Computed values

Task: estimate the rev-vdW-DF2 result for CH2CH on the (111) surface of iridium precovered with 3.9 carbon atoms per nm² (lateral cell area: 1.03 nm²) (remark: this method missed its lab check on clean surfaces; an adsorbed state may be short-lived; the search may have missed a lower arrangement of the layer).
Answer: coverage-induced change in adsorption energy from the clean surface (positive if weaker) 0.37 eV

Q: What does optB88-vdW//rev-vdW-DF2 give for H2 adsorbed on Rh(111) precovered with 7.9 H per nm² (1.01 nm² cell) (remark: the same calculation in rev-vdW-DF2 missed its lab check on clean surfaces; it may split as it lands)?
A: The coverage-induced change in adsorption energy from the clean surface (positive if weaker) is 0.08 eV.

Q: What does optB88-vdW//rev-vdW-DF2 give for SiH3 adsorbed on Ni/Si-terminated NiSi(111) precovered with 0.6 iPr-dad per nm² (1.54 nm² cell, iPr-dad: 1,4-diisopropyl-1,4-diazabutadiene) (remark: the same calculation in rev-vdW-DF2 missed its lab check on clean surfaces; the clean surface's cell may differ in width)?
A: The coverage-induced change in adsorption energy from the clean surface (positive if weaker) is -0.06 eV.

Q: What does optB88-vdW//rev-vdW-DF2 give for Cu(acac)2 adsorbed on Al-terminated θ-CuAl2(001) precovered with 5.5 CH3 per nm² (1.83 nm² cell, acac: acetylacetonate) (remark: the same calculation in rev-vdW-DF2 missed its lab check on clean surfaces; a bond is so stretched that an adsorbate may be little more than its pieces; the layer rearranges into a higher form than its reference, and a lower one may exist; it may split as it lands)?
A: The coverage-induced change in adsorption energy from the clean surface (positive if weaker) is 1.00 eV.

Task: estimate the rev-vdW-DF2 result for the CH3OH adsorbate on ruthenium (10-15) with ethylbenzene preadsorbed at an areal density of 1.8 nm⁻² (1.69 nm² cell, PhEt: ethylbenzene) (remark: this method missed its lab check on clean surfaces; the clean surface's cell may differ in width).
Answer: coverage-induced change in adsorption energy from the clean surface (positive if weaker) 0.37 eV

Q: What does optB88-vdW//rev-vdW-DF2 give for the SiH2Cl2 adsorbate on a C54-type TiSi2(111) slab with Si termination and 3.7 preadsorbed N(CH3)2 per nm² (lateral cell area: 1.36 nm²) (remark: the same calculation in rev-vdW-DF2 missed its lab check on clean surfaces; an adsorbed state may be short-lived; it may split as it lands; it binds differently on the clean surface)?
A: The coverage-induced change in adsorption energy from the clean surface (positive if weaker) is -0.06 eV.

Task: estimate the r2SCAN+rVV10//rev-vdW-DF2 result for Ir(EtCp)(cod) adsorbed on Al/Ir-terminated IrAl(110) precovered with 4.5 Al per nm² (1.79 nm² cell, cod: 1,5-cyclooctadiene) (remark: the same calculation in rev-vdW-DF2 missed its lab check on clean surfaces; it binds differently on the clean surface).
Answer: coverage-induced change in adsorption energy from the clean surface (positive if weaker) -1.99 eV

Task: estimate the r2SCAN+rVV10//rev-vdW-DF2 result for NH2 adsorbed on Mo(110) precovered with 1.7 PhEt per nm² (1.75 nm² cell, PhEt: ethylbenzene) (remark: the same calculation in rev-vdW-DF2 missed its lab check on clean surfaces; the search may have missed a lower arrangement of the layer; the clean surface's cell may differ in width).
Answer: coverage-induced change in adsorption energy from the clean surface (positive if weaker) 0.12 eV

Q: What does r2SCAN+rVV10//rev-vdW-DF2 give for MoO2Cl2(ads) on Si-terminated t-MoSi2(112) (Cl precoverage = 8.1 nm⁻²) (lateral cell area: 1.24 nm²) (remark: the same calculation in rev-vdW-DF2 missed its lab check on clean surfaces; the surface itself rearranges; the layer rearranges into a higher form than its reference, and a lower one may exist; it may split as it lands; an adsorbed state may be short-lived; the layer has a lower arrangement that the search missed; may include a further rebuilding of the surface)?
A: The coverage-induced change in adsorption energy from the clean surface (positive if weaker) is 1.85 eV.

Task: estimate the optB88-vdW//rev-vdW-DF2 result for Ni(CH2CHCH2)Cp adsorbed on Si-terminated NiSi2(111) precovered with 5.2 I per nm² (lateral cell area: 1.15 nm²) (remark: the same calculation in rev-vdW-DF2 missed its lab check on clean surfaces; it binds differently on the clean surface).
Answer: coverage-induced change in adsorption energy from the clean surface (positive if weaker) 0.65 eV

Task: estimate the RPBE//rev-vdW-DF2 result for H2 on the Al/Ni-terminated (110) surface of NiAl at an initial Cl coverage of 7.5 atoms nm⁻² (lateral cell area: 0.94 nm²) (remark: the same calculation in rev-vdW-DF2 missed its lab check on clean surfaces; it binds differently on the clean surface).
Answer: coverage-induced change in adsorption energy from the clean surface (positive if weaker) 0.05 eV